Computed values

Within r²SCAN+rVV10, Fr₂Te (Fm3̄m) is found to have a theoretical V(dE_g/dV) of -0.92 eV, a bandgap shift per unit pressure of 78.9 meV per GPa and a theoretical hydrostatic deformation potential of the lowest direct gap (dE_g^dir/dlnV) of -2.48 eV.
Within r²SCAN+U+rVV10, Co2B6O9F3(NO3) (R3) is found to have a theoretical V(dE_g/dV) of 0.51 eV, a bandgap shift per unit pressure of -12.9 meV per GPa, a theoretical hydrostatic deformation potential of the lowest direct gap (dE_g^dir/dlnV) of -0.92 eV and a relative change in magnetic moments Δm/m at ΔV/V = +1% of 0.00 %.